DFT results

Zinc incorporated on the gallium sublattice neighboring silicon incorporated on the gallium sublattice in wurtzite gallium nitride (charge 0, C1 symmetry, local vibrational mode: the 4th highest of 8, mainly a stretch of N-Si) was studied in r2SCAN meta-GGA (remark: may lie within the host's longitudinal optical band), where its fraction of the mode's kinetic energy on one N atom 1.79 Å from the defect Si atom equals 0.50 and its proportion of the vibrational mode's kinetic energy localised on the silicon of the defect equals 0.17.